DFT results

Hf2Si3C5 [I-4m2] by r2SCAN+rVV10 (remark: doubtful: it includes the strain energy of another functional's geometry) -> heat of formation -0.24 eV atom⁻¹
Bi4CdSb4Se [R3m, #160] by vdW-DF3-opt2 (remark: doubtful: it includes the strain energy of another functional's geometry) -> heat of formation 0.05 eV atom⁻¹
CHf2N2Ta2 [Imm2, #44] by HSE06 -> heat of formation -1.11 eV atom⁻¹
HfN4TiZr2 [I4/mmm, #139] by mBEEF (remark: doubtful: it includes the strain energy of another functional's geometry) -> heat of formation -1.80 eV atom⁻¹
CsH2NaPd [I4mm, #107] by LDA -> heat of formation -0.25 eV atom⁻¹
ZrTiSi [I4/mmm] by LDA -> heat of formation -0.84 eV atom⁻¹
hexagonal GePd2 by AM05 (remark: doubtful: it includes the strain energy of another functional's geometry) -> heat of formation -0.55 eV atom⁻¹
As2KMg2Rb [P4mm, #99] by PBEsol+D3 -> heat of formation -0.77 eV atom⁻¹
GeNbTi [I4/mmm, #139] by PET-OMat-S (machine-learned potential) -> heat of formation -0.51 eV atom⁻¹
CdPbSe4Sn2 [C2/m, #12] by PET-MAD-S 1.6 (machine-learned potential) -> heat of formation -0.53 eV atom⁻¹
Au2LaNbTa [I-4m2, #119] by HSE06 -> heat of formation -0.08 eV atom⁻¹
Ag2SiTe4Zn [I-4, #82] by r2SCAN -> heat of formation -0.23 eV atom⁻¹
LaNO2Sc2 [P-3m1, #164] by MACE-MPA-0 (machine-learned potential) -> heat of formation -2.68 eV atom⁻¹
C5Si3 [Pm] by LDA (remark: doubtful: it includes the strain energy of another functional's geometry) -> heat of formation 0.13 eV atom⁻¹
TiZnZr [P4/nmm, #129] by MACE-MPA-0 (machine-learned potential) -> heat of formation -0.17 eV atom⁻¹
Ba4LuO10Y3 [Cm, #8] by r2SCAN -> heat of formation -3.36 eV atom⁻¹
Cl4PbSn [P-1, #2] by TM (remark: doubtful: it includes the strain energy of another functional's geometry) -> heat of formation -1.18 eV atom⁻¹
SbScSe [P4/nmm, #129] by PBEsol -> heat of formation -1.13 eV atom⁻¹
H6IrNaPb [P3m1, #156] by PBEsol -> heat of formation -0.15 eV atom⁻¹
double perovskite Ba2O6SbY by TPSS -> heat of formation -2.80 eV atom⁻¹
AgZn2Zr3 [P4/mmm, #123] by LDA (remark: doubtful: it includes the strain energy of another functional's geometry) -> heat of formation -0.20 eV atom⁻¹
AlC3Ga2Zr6 [C2/m, #12] by BEEF-vdW -> heat of formation -0.72 eV atom⁻¹
KBaHgSb [F-43m] by vdW-DF3-opt2 -> heat of formation -0.73 eV atom⁻¹
LaO3Y [P6_3/mmc, #194] by HSE06 -> heat of formation -3.60 eV atom⁻¹